Relaxed structures from a DFT study of As on Se's site at the Se core of the 30° Shockley partial in ZnSe (F-43m)

They can include metastable forms and reference structures, such as a clean host or a free molecule. Learned potentials proposed many of the starting structures, and made any amorphous part.

The defect in the dipole's cell (AsSe287Zn288, net moment 1 μB), relaxed in r2SCAN:
576
Lattice="21.4935 -19.6491 0.9503 20.2659 19.6491 -1.1305 0 0 16.0278" pbc="T T T"
Se 11.007 9.38 -0.541
Zn 27.237 10.256 -0.52
Se 27.237 12.684 -0.48
Se 15.696 6.109 -0.385
Se 22.663 6.131 -0.35
Zn 24.952 6.973 -0.412
Se 17.99 9.388 -0.379
Se 24.937 9.412 -0.429
Zn 13.331 10.176 -0.441
Zn 20.301 10.209 -0.376
Se 13.357 12.657 -0.436
Se 20.316 12.664 -0.353
Zn 15.687 13.457 -0.363
Zn 22.631 13.498 -0.383
Zn 22.718 3.684 -0.269
Zn 17.992 6.925 -0.348
Se 22.67 15.947 -0.312
Zn 18.077 16.756 -0.267
Se 25.244 -0.425 -0.071
Zn 20.592 0.408 -0.092
Zn 13.715 0.487 -0.058
Zn 27.487 0.464 -0.093
Se 16.16 -3.697 0.141
Zn 18.444 -2.859 0.078
Zn 25.424 -2.883 0.119
Se 27.865 -6.949 0.247
Se 30.204 -3.627 0.23
Se 13.919 -6.971 0.333
Zn 30.187 -6.133 0.322
Zn 11.543 -2.86 0.299
Zn 9.292 -6.16 0.54
Se 9.273 -3.743 0.608
Zn 32.556 -2.919 0.573
Se 37.233 -3.723 0.662
Zn 4.726 -2.854 0.756
Se 39.693 -0.43 0.81
Se 4.821 -0.404 0.883
Se 32.77 -0.42 0.857
Zn 37.415 0.412 0.858
Zn 9.398 0.328 1.026
Zn 2.549 0.429 0.964
Se 37.582 2.861 1.059
Zn 5.121 3.678 1.197
Zn 33.083 3.793 1.202
Se 33.067 6.207 1.271
Zn 30.74 0.667 1.393
Se 9.79 2.778 1.372
Zn 7.524 6.897 1.396
Se 30.754 3.032 1.451
Zn 12.204 3.518 1.523
Se 12.153 6.059 1.542
Zn 28.41 7.029 1.459
Se 28.408 9.451 1.471
Zn 26.084 13.504 1.538
Se 26.131 6.158 1.588
Zn 14.47 6.871 1.594
Se 14.492 9.359 1.57
Se 21.466 9.393 1.626
Zn 16.809 10.177 1.62
Zn 23.77 10.226 1.582
Se 16.839 12.646 1.64
Se 23.773 12.668 1.611
Se 16.963 2.85 1.719
Se 23.898 2.856 1.744
Zn 19.246 3.663 1.748
Zn 26.157 3.724 1.662
Se 19.185 6.119 1.661
Zn 21.483 6.943 1.652
Zn 19.161 13.472 1.656
Se 19.213 15.931 1.728
Zn 21.539 16.774 1.705
Se 14.865 -0.443 1.948
Se 21.779 -0.421 1.927
Se 28.708 -0.409 1.934
Zn 17.129 0.411 1.908
Zn 24.056 0.413 1.913
Se 24.251 -16.767 2.109
Zn 19.641 -15.947 2.135
Se 19.626 -3.684 2.09
Se 26.639 -3.676 2.144
Zn 14.978 -2.871 2.139
Zn 21.924 -2.87 2.08
Se 19.702 -13.496 2.208
Se 26.661 -13.504 2.226
Zn 22.028 -12.673 2.189
Se 22.043 -10.217 2.21
Zn 17.417 -9.392 2.248
Zn 24.366 -9.41 2.225
Se 17.385 -6.951 2.227
Se 24.355 -6.945 2.189
Zn 26.675 -6.152 2.234
Zn 19.689 -6.131 2.176
Zn 28.96 -2.897 2.19
Zn 15.124 -12.644 2.293
Se 29.019 -10.26 2.315
Se 15.105 -10.214 2.329
Se 31.353 -6.952 2.346
Zn 12.75 -6.14 2.338
Se 12.702 -3.721 2.29
Zn 31.341 -9.446 2.397
Zn 10.459 -9.393 2.481
Se 10.446 -6.971 2.529
Zn 33.69 -6.186 2.512
Se 33.736 -3.701 2.579
Zn 8.137 -2.855 2.621
Se 5.828 -3.714 2.743
Zn 36.09 -2.907 2.668
Se 36.237 -0.438 2.848
Zn 40.861 0.416 2.823
Se 8.234 -0.487 2.927
Zn 6.019 0.383 2.904
Zn 33.993 0.459 2.883
Se 1.382 -0.415 2.955
Zn 36.478 3.714 3.076
Se 6.252 2.844 3.208
Se 34.152 2.886 3.185
Zn 31.911 7.023 3.292
Zn 8.654 3.514 3.384
Se 8.669 6.039 3.408
Se 29.591 6.233 3.449
Zn 29.554 3.826 3.47
Zn 10.989 6.886 3.511
Se 11 9.38 3.468
Zn 27.237 10.256 3.487
Se 27.235 12.683 3.527
Se 13.426 2.807 3.644
Se 15.682 6.099 3.616
Zn 24.953 6.974 3.596
Se 17.985 9.378 3.626
Se 24.937 9.412 3.579
Zn 13.328 10.173 3.561
Zn 20.296 10.203 3.63
Se 13.355 12.654 3.57
Zn 15.685 13.456 3.642
Zn 22.629 13.494 3.624
Se 27.334 2.889 3.67
Zn 15.723 3.627 3.688
Zn 22.723 3.685 3.741
Se 22.664 6.131 3.657
Zn 17.989 6.914 3.653
Se 20.314 12.659 3.655
Se 22.667 15.944 3.697
Zn 18.076 16.756 3.739
Se 20.444 2.852 3.764
Se 11.433 -0.517 3.904
Se 18.318 -0.421 3.927
Se 25.245 -0.426 3.934
Zn 13.654 0.356 3.934
Zn 20.598 0.406 3.917
Zn 27.487 0.464 3.913
Se 20.769 -16.779 4.13
Zn 23.105 -15.948 4.114
Se 16.156 -3.694 4.149
Se 23.118 -3.684 4.097
Zn 18.443 -2.864 4.085
Zn 25.425 -2.884 4.126
Se 23.172 -13.49 4.19
Zn 18.567 -12.667 4.22
Zn 25.507 -12.684 4.221
Se 18.569 -10.22 4.246
Se 25.529 -10.216 4.234
Zn 20.884 -9.401 4.214
Se 20.862 -6.949 4.183
Zn 16.215 -6.131 4.232
Zn 23.174 -6.142 4.184
Se 30.204 -3.625 4.237
Se 16.247 -13.494 4.285
Zn 13.943 -9.393 4.341
Zn 27.861 -9.423 4.299
Se 13.915 -6.965 4.335
Se 27.864 -6.941 4.252
Zn 30.187 -6.131 4.329
Zn 11.559 -2.861 4.33
Se 11.628 -10.205 4.467
Zn 9.285 -6.144 4.552
Se 9.268 -3.733 4.612
Zn 32.557 -2.918 4.58
Se 37.233 -3.724 4.668
Zn 4.723 -2.859 4.768
Se 39.694 -0.43 4.817
Se 4.809 -0.408 4.9
Se 32.771 -0.42 4.864
Zn 37.416 0.412 4.866
Zn 2.541 0.428 4.971
Se 37.583 2.86 5.067
Zn 5.101 3.684 5.194
Zn 33.083 3.793 5.209
Se 33.067 6.208 5.278
Zn 30.741 0.668 5.401
Se 9.898 2.782 5.443
Zn 7.51 6.916 5.372
Se 30.754 3.033 5.457
Se 12.181 6.096 5.538
Zn 28.411 7.029 5.466
Se 28.408 9.45 5.478
Zn 26.091 13.512 5.543
Zn 12.216 3.615 5.588
Se 26.131 6.158 5.595
Zn 14.501 6.897 5.607
Se 14.498 9.374 5.576
Se 21.466 9.395 5.633
Zn 16.817 10.184 5.626
Zn 23.771 10.23 5.589
Se 16.841 12.65 5.646
Se 23.778 12.674 5.618
Se 16.95 2.848 5.725
Zn 19.244 3.665 5.749
Zn 26.16 3.724 5.669
Se 19.181 6.12 5.668
Zn 21.482 6.944 5.658
Zn 19.162 13.474 5.663
Se 19.212 15.932 5.735
Zn 21.538 16.775 5.712
Zn 10.286 0.318 5.803
Se 23.901 2.855 5.752
Se 21.783 -0.422 5.935
Se 28.708 -0.408 5.941
Zn 17.138 0.403 5.915
Zn 24.06 0.412 5.92
Se 14.867 -0.431 5.962
Se 24.239 -16.768 6.117
Zn 19.642 -15.947 6.142
Se 19.627 -3.685 6.096
Zn 21.926 -2.872 6.087
Se 19.703 -13.497 6.216
Se 26.653 -13.498 6.227
Zn 22.028 -12.674 6.198
Se 22.043 -10.217 6.217
Zn 24.366 -9.411 6.234
Se 17.385 -6.952 6.233
Se 24.356 -6.946 6.197
Zn 26.676 -6.153 6.244
Zn 19.69 -6.133 6.183
Se 26.639 -3.676 6.152
Zn 14.985 -2.866 6.15
Zn 28.96 -2.896 6.197
Zn 15.124 -12.642 6.299
Se 15.104 -10.212 6.335
Se 29.015 -10.248 6.313
Zn 17.416 -9.392 6.255
Se 12.716 -3.734 6.306
Zn 31.339 -9.442 6.406
Se 31.353 -6.949 6.354
Zn 12.754 -6.155 6.351
Zn 10.46 -9.397 6.487
Se 10.448 -6.975 6.53
Zn 33.691 -6.186 6.519
Se 33.736 -3.701 6.586
Zn 8.162 -2.862 6.646
Zn 36.09 -2.908 6.675
Se 5.844 -3.702 6.75
Zn 40.86 0.416 6.833
Se 8.211 -0.438 6.879
Se 36.237 -0.438 6.855
Zn 5.978 0.453 6.897
Zn 33.993 0.459 6.89
Se 1.382 -0.415 6.966
Zn 36.478 3.715 7.082
Se 6.272 2.889 7.198
Se 34.152 2.886 7.191
Zn 31.911 7.024 7.3
Zn 8.669 3.641 7.367
Se 8.662 6.116 7.398
Zn 29.555 3.826 7.478
Se 29.591 6.233 7.456
Zn 11.003 6.891 7.527
Se 11.006 9.383 7.474
Zn 27.238 10.257 7.494
Se 27.237 12.686 7.533
Se 13.446 2.836 7.635
Se 15.688 6.112 7.632
Zn 24.953 6.974 7.602
Se 17.987 9.383 7.635
Se 24.937 9.413 7.585
Zn 13.332 10.176 7.573
Zn 20.299 10.206 7.638
Se 13.356 12.656 7.578
Zn 22.63 13.497 7.631
Se 27.337 2.889 7.677
Zn 15.752 3.65 7.711
Zn 22.721 3.685 7.745
Se 22.663 6.131 7.663
Zn 17.998 6.922 7.666
Se 20.315 12.661 7.661
Zn 15.687 13.457 7.651
Se 22.67 15.946 7.702
Zn 18.077 16.755 7.747
Se 20.438 2.852 7.766
Se 18.323 -0.421 7.933
Se 25.246 -0.425 7.942
Zn 20.603 0.406 7.923
Zn 27.488 0.464 7.92
Se 11.461 -0.463 7.965
Zn 13.708 0.405 7.958
Se 20.768 -16.779 8.139
Zn 23.103 -15.948 8.126
Se 23.119 -3.684 8.104
Zn 18.449 -2.865 8.092
Zn 25.426 -2.883 8.133
Se 23.173 -13.49 8.199
Zn 18.566 -12.667 8.227
Zn 25.51 -12.687 8.232
Se 25.529 -10.219 8.243
Zn 20.884 -9.402 8.22
Se 20.862 -6.949 8.19
Zn 16.217 -6.131 8.238
Zn 23.174 -6.142 8.191
Se 16.16 -3.693 8.156
Se 30.204 -3.624 8.244
Se 16.246 -13.493 8.291
Se 18.568 -10.22 8.253
Zn 27.862 -9.433 8.312
Se 13.919 -6.968 8.348
Se 27.864 -6.947 8.261
Zn 30.186 -6.13 8.337
Zn 11.548 -2.869 8.304
Zn 13.944 -9.396 8.35
Se 11.628 -10.203 8.476
Zn 9.292 -6.157 8.553
Se 9.276 -3.74 8.62
Zn 32.556 -2.918 8.587
Se 37.233 -3.724 8.676
Zn 4.726 -2.854 8.77
Se 39.693 -0.431 8.825
Se 4.824 -0.403 8.898
Se 32.771 -0.42 8.871
Zn 37.415 0.412 8.873
Zn 9.391 0.322 9.023
Zn 2.552 0.428 8.979
Se 37.581 2.86 9.074
Zn 5.119 3.679 9.21
Zn 33.083 3.793 9.217
Se 33.067 6.208 9.285
Zn 30.741 0.668 9.408
Se 9.811 2.777 9.373
Zn 7.519 6.901 9.414
Se 30.755 3.033 9.465
Se 12.161 6.051 9.543
Zn 28.411 7.03 9.473
Se 28.409 9.453 9.484
Zn 12.181 3.544 9.599
Se 26.132 6.159 9.602
Zn 14.479 6.877 9.628
Se 14.492 9.359 9.585
Se 21.465 9.393 9.64
Zn 16.811 10.176 9.637
Zn 23.77 10.226 9.596
Se 23.774 12.669 9.625
Zn 26.085 13.505 9.551
Se 16.954 2.849 9.735
Zn 26.16 3.725 9.675
Se 19.184 6.12 9.677
Zn 21.484 6.943 9.666
Se 16.839 12.645 9.654
Zn 19.161 13.471 9.67
Se 19.213 15.931 9.742
Zn 21.54 16.774 9.719
Se 23.901 2.856 9.756
Zn 19.248 3.666 9.758
Se 21.784 -0.422 9.942
Se 28.708 -0.408 9.949
Zn 17.145 0.403 9.922
Zn 24.06 0.413 9.927
Se 14.874 -0.428 9.969
Se 24.251 -16.768 10.122
Zn 19.64 -15.947 10.15
Se 19.63 -3.686 10.104
Zn 21.927 -2.872 10.094
Se 19.702 -13.497 10.223
Se 26.659 -13.503 10.239
Zn 22.027 -12.673 10.204
Se 22.042 -10.216 10.224
Zn 24.365 -9.409 10.241
Se 17.386 -6.952 10.239
Se 24.355 -6.945 10.204
Zn 26.675 -6.151 10.249
Zn 19.691 -6.133 10.19
Se 26.639 -3.675 10.159
Zn 14.976 -2.868 10.151
Zn 28.96 -2.896 10.205
Zn 15.124 -12.643 10.307
Se 29.017 -10.257 10.329
Se 15.105 -10.213 10.343
Zn 17.417 -9.393 10.261
Se 12.702 -3.714 10.306
Zn 31.338 -9.442 10.413
Se 31.352 -6.95 10.36
Zn 12.75 -6.135 10.353
Zn 10.46 -9.39 10.495
Se 10.447 -6.968 10.542
Zn 33.69 -6.185 10.526
Se 33.735 -3.701 10.593
Zn 8.141 -2.853 10.635
Zn 36.09 -2.907 10.682
Se 5.831 -3.712 10.756
Zn 40.862 0.416 10.838
Se 8.243 -0.482 10.939
Se 36.236 -0.438 10.863
Zn 6.022 0.385 10.919
Zn 33.993 0.46 10.897
Se 1.385 -0.416 10.97
Zn 36.478 3.714 11.09
Se 6.261 2.845 11.213
Se 34.151 2.886 11.199
Zn 31.911 7.024 11.306
Zn 8.665 3.511 11.402
Se 8.671 6.039 11.415
Zn 29.554 3.826 11.485
Se 29.591 6.233 11.463
Zn 10.994 6.879 11.534
Se 11.001 9.375 11.475
Zn 27.238 10.256 11.501
Se 27.236 12.683 11.54
Se 13.417 2.815 11.627
Se 15.682 6.1 11.64
Zn 24.954 6.974 11.609
Se 17.986 9.378 11.642
Se 24.938 9.413 11.592
Zn 13.327 10.172 11.58
Zn 20.297 10.203 11.646
Se 13.355 12.654 11.583
Zn 22.63 13.495 11.638
Se 27.335 2.889 11.684
Zn 15.72 3.628 11.721
Se 22.665 6.131 11.671
Zn 17.99 6.915 11.675
Se 20.314 12.66 11.669
Zn 15.685 13.456 11.657
Se 22.669 15.945 11.711
Se 20.445 2.852 11.77
Zn 22.725 3.685 11.751
Zn 18.076 16.756 11.753
Se 11.428 -0.513 11.938
Se 18.323 -0.421 11.94
Se 25.245 -0.425 11.95
Zn 20.601 0.406 11.93
Zn 27.487 0.465 11.928
Zn 13.651 0.366 11.959
Se 20.77 -16.779 12.144
Zn 23.106 -15.948 12.128
Se 23.119 -3.684 12.112
Zn 18.445 -2.865 12.097
Zn 25.426 -2.884 12.141
Se 23.172 -13.49 12.204
Zn 18.567 -12.667 12.235
Zn 25.507 -12.684 12.237
Se 25.529 -10.216 12.249
Zn 20.884 -9.401 12.229
Se 20.862 -6.949 12.198
Zn 16.215 -6.131 12.243
Zn 23.174 -6.142 12.199
Se 16.157 -3.694 12.156
Se 16.247 -13.494 12.298
Se 18.569 -10.22 12.26
Zn 27.861 -9.424 12.316
Se 13.915 -6.962 12.349
Se 27.864 -6.941 12.267
Zn 30.187 -6.131 12.345
Se 30.204 -3.625 12.252
Zn 13.943 -9.391 12.355
Zn 11.559 -2.861 12.352
Se 11.628 -10.204 12.481
Zn 9.286 -6.145 12.565
Se 9.269 -3.734 12.626
Zn 32.556 -2.918 12.595
Se 37.233 -3.724 12.682
Zn 4.726 -2.859 12.781
Se 39.694 -0.43 12.831
Se 4.816 -0.408 12.915
Se 32.77 -0.42 12.878
Zn 37.416 0.412 12.879
Zn 2.546 0.429 12.985
Se 37.583 2.861 13.081
Zn 5.109 3.682 13.205
Zn 33.082 3.794 13.224
Se 33.066 6.208 13.292
Zn 30.74 0.668 13.415
Se 9.896 2.798 13.442
Zn 7.518 6.91 13.389
Se 30.754 3.033 13.472
Se 12.177 6.089 13.539
Zn 28.41 7.028 13.48
Se 28.408 9.45 13.492
Se 26.131 6.158 13.609
Zn 14.489 6.892 13.639
Se 14.499 9.374 13.59
Se 21.467 9.396 13.647
Zn 16.815 10.184 13.643
Zn 23.772 10.23 13.603
Se 23.779 12.674 13.632
Zn 26.091 13.512 13.558
Se 16.96 2.852 13.735
Zn 12.262 3.574 13.684
Zn 26.158 3.724 13.683
Se 19.185 6.121 13.683
Zn 21.483 6.945 13.672
Se 16.842 12.652 13.66
Zn 19.163 13.474 13.677
Se 19.213 15.933 13.748
Zn 21.538 16.776 13.726
Zn 10.285 0.353 13.828
Se 23.899 2.856 13.765
Zn 19.245 3.664 13.758
Zn 17.125 0.409 13.92
Zn 24.057 0.413 13.935
Se 14.861 -0.44 13.97
Se 21.781 -0.421 13.95
Se 28.708 -0.408 13.956
Se 24.245 -16.767 14.129
Se 19.626 -3.684 14.111
Zn 21.924 -2.87 14.101
Zn 19.643 -15.947 14.156
Se 19.703 -13.496 14.23
Se 26.658 -13.5 14.239
Zn 22.029 -12.674 14.212
Se 22.043 -10.217 14.232
Zn 24.367 -9.411 14.249
Se 17.385 -6.952 14.245
Se 24.355 -6.946 14.212
Zn 19.689 -6.131 14.197
Se 26.639 -3.676 14.167
Zn 14.989 -2.865 14.161
Zn 28.96 -2.897 14.212
Zn 15.123 -12.642 14.313
Se 29.018 -10.252 14.326
Se 15.103 -10.212 14.348
Zn 17.416 -9.392 14.268
Zn 26.676 -6.153 14.259
Se 12.716 -3.731 14.326
Zn 31.344 -9.449 14.419
Se 31.354 -6.953 14.366
Zn 12.754 -6.151 14.368
Zn 10.46 -9.396 14.501
Se 10.448 -6.975 14.545
Zn 33.691 -6.186 14.533
Se 33.736 -3.701 14.6
Zn 8.165 -2.864 14.66
Zn 36.09 -2.908 14.689
Se 5.845 -3.702 14.765
Zn 40.86 0.417 14.845
Se 8.216 -0.442 14.887
Se 36.237 -0.438 14.869
Zn 5.982 0.455 14.918
Zn 33.993 0.459 14.904
Se 1.382 -0.414 14.978
Zn 36.478 3.715 15.096
Se 6.271 2.888 15.211
Se 34.151 2.886 15.205
Zn 31.91 7.023 15.314
Zn 8.677 3.633 15.381
Se 8.668 6.112 15.412
Zn 29.553 3.826 15.492
Se 29.59 6.233 15.47
Zn 11.019 6.881 15.538
As 13.424 2.836 15.649
Se 27.334 2.889 15.692
Zn 15.673 3.609 15.716
Se 20.437 2.854 15.78
Se 18.312 -0.417 15.945
Se 11.453 -0.458 15.982
Zn 23.107 -15.948 16.139
Se 23.117 -3.683 16.118
Se 20.77 -16.779 16.152
Se 23.176 -13.491 16.212
Zn 18.566 -12.666 16.241
Zn 25.514 -12.69 16.245
Zn 20.883 -9.401 16.234
Se 20.861 -6.948 16.204
Zn 23.173 -6.141 16.206
Se 16.246 -13.493 16.304
Se 18.568 -10.219 16.267
Se 25.531 -10.221 16.257
Zn 27.866 -9.436 16.325
Zn 16.217 -6.132 16.252
Zn 13.944 -9.398 16.364
Se 11.627 -10.204 16.49
